Calculated properties

When the V_Si^{0} defect (4-fold site) in ordered Hf0.5Ti0.5NiSi in R3m, rhombohedral (24-atom supercell, elemental reference states) is calculated with HSE06 (remark: doubtful: it includes the strain energy of another functional's geometry), the formation energy is 4.8 eV. When the V_Si^{0} defect (site 1 of 3) in Ge4Si3 in I-4m2, tetragonal (70-atom host supercell, Si-rich regime) is calculated with LDA (remark: doubtful: it includes the strain energy of another functional's geometry), the formation energy is 3.2 eV.